{"formula": "Mg2NbN3", "sg": "I4/m", "xc": "r2SCAN meta-GGA", "remark": "without LO-TO splitting", "highest-frequency Γ mode without LO–TO splitting [cm-1]": 951}
{"formula": "InO5RhTi", "sg": "P21/c", "xc": "r2SCAN meta-GGA", "density [g/cc]": 6.37, "E_coh [eV/atom]": 5.40}
{"formula": "As2Ca3Ge4Mn", "sg": "P-3m1", "xc": "r2SCAN meta-GGA", "volume per atom [Å³/atom]": 24}
{"formula": "MnFeGeO4", "sg": "Pnma", "xc": "r2SCAN+U+rVV10", "net magnetic moment μ [μ_B/atom]": 0.0}
{"formula": "BaAgCuGeSe4", "sg": "I-4", "xc": "r2SCAN+rVV10", "enthalpy of formation [eV/atom]": -0.8}
{"formula": "BeCsS3V", "sg": "Pnma", "xc": "r2SCAN meta-GGA", "density [g/cc]": 3.56, "decomposition energy ΔEd (compound minus competing phases) [meV atom⁻¹]": 33, "E_coh [eV/atom]": 4.31}
{"formula": "Cr2GaGe", "sg": "P4/nmm", "xc": "r2SCAN meta-GGA", "highest magnetic moment on any atom [Bohr magnetons]": 2.65, "saturation magnetization [T]": 0.51, "abs(P(EF)) [%]": 39}
{"formula": "(O2)2Al4(F2)F14", "sg": "P-1", "xc": "r2SCAN+rVV10", "enthalpy of formation [eV/atom]": -2.6}